Computed values

orthorhombic Mo<sub>2</sub>RuB<sub>2</sub> [Pnnm], geometry optimized at the r²SCAN level, axis convention c < a < b by LAK + Boltzmann transport with a constant relaxation time (remark: the same calculation in r2SCAN missed its lab check on Hall coefficients for a constant mean free path; the mean Hall coefficient's sign depends on the scattering that is assumed; so anisotropic that a polycrystal's value can lie far from the mean) → ordinary low-field Hall coefficient R<sub>H</sub> for B ∥ a at 295 K (negative for electrons) -2.43 ×10⁻¹⁰ m³/C, initial slope dρ_H/dB of the ordinary Hall resistivity for B ∥ b at 295 K (negative if electron-like) -0.222 ×10⁻¹⁰ m³/C, ordinary weak-field Hall coefficient at 295 K with the field along the c axis (negative for electron-like carriers) 0.391 ×10⁻¹⁰ m³/C, direction-averaged initial slope dρ_H/dB of the ordinary Hall resistivity at 295 K (negative if electron-like) -0.754 ×10⁻¹⁰ m³/C
B2 PdCu [Pm-3m] by RPBE + Boltzmann transport with electron-phonon scattering (remark: the same calculation in r2SCAN missed its lab check on Hall coefficients for a constant mean free path; the functionals disagree on the Hall coefficient's sign) → low-field Hall coefficient R<sub>0</sub> at T = 295 K -0.472 ×10⁻¹⁰ m³/C, Hall mobility limited by electron-phonon scattering at T = 295 K 11 cm²/Vs